With DFT-r2SCAN, we obtain for H diffusion along the Σ11 (113)[1-10] symmetric tilt grain boundary in fcc Al (remark: this method missed its lab check) an energy difference between substitutional H and the most stable state of H there of 0.46 eV and an interstitial H energy relative to the most stable H site there of 0.00 eV.
Calculations on Si(CH3)(OH)(a) → SiCH3(a) + OH(a) on the tungsten (110) surface with optB88-vdW//rev-vdW-DF2 (remark: not checked against measurements) yield an energy change of the surface reaction, each species adsorbed on its own of -0.68 eV.
Calculations on interstitial Mn in zinc-blende InP (space group F-43m) with DD-RSH-CAM (remark: this charge state isn't settled) yield a shortest Mn–P bond length, q = +2 of 2.53 Å.
With DFT-r2SCAN, we obtain for antisite N on the Si sublattice in β-trisilicon tetranitride (net spin 0 μB at charge -3 and 1 μB at charge -4, in a metastable form at charge -3) (remark: one charge is never the lowest (negative U); the same atoms are lower as another defect; an unsure charge correction; this method missed its lab check) a transition level ε(3-/4-) measured from the VBM of 3.52 eV and a transition level ε(3-/4-) measured down from the CBM of 1.47 eV.